Formula, Symmetry, System, Method, Result
Zn4CdTe4Se, Imm2, "Se vacancy, under the most favorable growth conditions for the defect", r2SCAN+rVV10 with HSE06 band edges, defect formation enthalpy with the Fermi energy at midgap 1.45 eV
Ga2SiTe, I-42d, "(101) surface, ending in half a plane of Ga over Te, from the bulk band edges", r2SCAN+rVV10, ionization potential 4.75 eV